Task: estimate the r²SCAN result for RuNbO5 (space group P-1).
Answer: shear modulus G 77 GPa and tensile modulus 195 GPa

Task: estimate the r²SCAN result for the (131) surface of Mg6SeS5 (space group C2/m).
Answer: ionization energy 5.7 eV

Task: estimate the r²SCAN result for the (0001) surface of GaAl11O17 (space group P63/mmc).
Answer: surface energy σ 0.9 J m⁻²

Q: What does r²SCAN give for a (30-31)-oriented surface of Cr9C7N2 (space group P-6m2) (spin polarization neglected)?
A: The surface energy σ is 3.6 J m⁻².

Q: What does HSE06 give for CsInWO4Br2 (space group C2/m)?
A: The computed minimum direct band gap is 4.45 eV, the computed band gap in the presence of spin-orbit coupling is 4.31 eV, the crystal density is 4.80 g/cm³ and the decomposition energy ΔEd (compound minus competing phases) is -1 meV/atom.

Q: What does r²SCAN give for ZnSi2PN5 (space group Cm)?
A: The shear modulus G is 101 GPa and the tensile modulus is 256 GPa.

Q: What does r²SCAN give for LaMg2VN4 (space group P3121)?
A: The E_f is -1.3 eV per atom.

Q: What does HSE06 with spin-orbit coupling give for TlBiO2 (space group Pm)?
A: The direct–fundamental bandgap difference ΔEg in HSE06 with SOC is 0.02 eV.

Q: What does r2SCAN with the coupling to phonons give for La4PtGa12 (space group Im-3m)?
A: The electronic specific heat coefficient γ calculated with r2SCAN is 15.53 mJ/(mol K²).

Q: What does r2SCANh give for InGa2N3 (space group Cc)?
A: The computed bandgap is 2.0 eV.

Task: estimate the r²SCAN result for Sr2Bi2CuTi3O12 (space group C2).
Answer: mean atomic volume 12 Å^3/atom

Task: estimate the r²SCAN result for Zr5Te4 (space group I4/m).
Answer: crystal density 7.01 g/cm³, decomposition energy ΔEd (compound minus competing phases) -21 meV/atom, E_coh 5.13 eV per atom and D(EF) 0.62 per eV per atom